DFT results

trigonal SrMg2S3 [P-3m1] was studied in HSE06 hybrid DFT, where its calculated lowest direct band-gap energy E_dir equals 3.966 eV.
monoclinic PdTlKClBr3 [Pm] was studied in HSE06 hybrid DFT, where its formation enthalpy equals -1.2 eV per atom.